When a (110) slab of intermetallic Sc₅Ag₄Zn (space group P4/mmm) (7.2 Å thick) is calculated with PBEsol, the E_vac − EF is 3.7 eV.